First-principles data

Calculations on F_O in AuO (space group I4₁/a) (substituted fraction x = 1/16) with r2SCAN+D3(BJ)-ATM (remark: doubtful: it includes the strain energy of another functional's geometry) yield a substitution energy of -0.13 eV. Calculations on C_P in SrPd₃P (space group Pm) (substituted fraction x = 1/6) with HSE06 (remark: doubtful: it includes the strain energy of another functional's geometry) yield a substitution energy of 3.66 eV.